## ordered Cd$_{0.8}$Hg$_{0.2}$S$_{0.4}$Te$_{0.6}$ in Cm, biaxially strained by -2% in the (100) plane
PBE results
a-axis length: 14.96 Å
lattice parameter b: 4.413 Å
lattice parameter c: 10.78 Å
volumetric mass density: 5.810 g/cm^3
mean distance to the closest neighbouring atom: 2.648 Å
minimum distance from Hg to its nearest neighbors: 2.644 Å